Simulation summary

r2SCAN+rVV10 gives K4NbAlAs4 [I222] a mean atomic volume of 30 Å^3/atom.